crystal & space group & theory & net magnetic moment μ [μB/atom] \\
\hline
V$_{3}$O$_{6}$H & Pmn2$_{1}$ & r2SCAN & 0.40 \\